Calculations on intermetallic SrLaAgIn (space group F-43m) with r2SCAN meta-GGA yield a shear elastic modulus of 16.8 GPa, a modulus of elasticity in tension of 44.5 GPa, a Poisson's ratio σ of 0.32, a theoretical density of 6.13 g/cm3, a bulk modulus of elasticity of 42.1 GPa and a universal elastic anisotropy index of 1.6.
With r2SCAN meta-GGA, we obtain for Zr6C3N2 (space group C2/m) a shear elastic modulus of 144 GPa, a modulus of elasticity in tension of 350 GPa, a Poisson's ratio σ of 0.21, a theoretical density of 6.65 g/cm3, a bulk modulus of elasticity of 204 GPa and a universal elastic anisotropy index of 0.00.